DFT results

Within PET-OMat-S+D3(BJ) (machine-learned potential), the neutral point defect Vac_Hg (site 2 of 3) in Hg4TiGeSe8 [No. 5] (supercell size: 28 atoms, reference: pure elements) is found to have a defect formation energy of 1.53 eV.
Within DFT-PBEsol, the neutral point defect Vac_N (next to 6 Ti) in Ti2InN3 [No. 164] (supercell size: 24 atoms, reference: pure elements) is found to have a defect formation energy of 3.96 eV.
The neutral point defect In_Bi in a sheet of BiInSe3 (supercell size: 35 atoms, reference: pure elements) was studied in MACE-MPA-0 (machine-learned potential), where its defect formation energy equals -0.30 eV.
A neutral O vacancy (6-fold site) in Na2Zn2O3 [P21/c] (28-atom cell, from the pure elements) was studied in DFT-PBEsol, where its defect formation energy equals 3.99 eV.
The neutral point defect Vac_Se in Cd4S3Se [No. 156] (supercell size: 32 atoms, reference: pure elements) was studied in PET-MAD-S 1.6 (machine-learned potential), where its defect formation energy equals 2.98 eV.
Within DFT-PBEsol, the neutral point defect B_i in cubic Laves phase HfZn2 (24-site supercell, μ_Hf at the Hf-rich limit) is found to have a defect formation energy of 1.36 eV.
The neutral point defect Vac_Ca (6-fold site) in Ca3BN3 [No. 123] (supercell size: 28 atoms, reference: pure elements) was studied in SevenNet-0+D3(BJ) (machine-learned potential), where its defect formation energy equals 5.59 eV.
Within DFT-r2SCAN, a neutral Zr vacancy in ZrTiPt2Si4 [Pm] (32-atom cell, from the pure elements) (remark: doubtful: it includes the strain energy of another functional's geometry) is found to have a defect formation energy of 2.60 eV.
Within DFT-r2SCAN, a neutral Ge-on-Si antisite in SiGe [P-3m1] (36-atom cell, Si-rich) (remark: doubtful: it includes the strain energy of another functional's geometry) is found to have a defect formation energy of -0.13 eV.
The neutral point defect Vac_O (next to 1 Ga and 3 Zn) in IGZO (InGaZnO4) [No. 160] (supercell size: 28 atoms, reference: pure elements) was studied in SevenNet-l3i5 (machine-learned potential), where its defect formation energy equals 4.38 eV.
The neutral point defect O_i in NaLi3S2 [No. 227] (supercell size: 24 atoms, reference: pure elements) was studied in DFT-PBEsol (remark: doubtful: it includes the strain energy of another functional's geometry), where its defect formation energy equals 0.47 eV.
Within DFT-PBE, the neutral point defect Zr_Ti in zirconium titanate (ZrTiO4) [No. 30] (supercell size: 24 atoms, reference: pure elements) (remark: doubtful) is found to have a defect formation energy of -0.95 eV.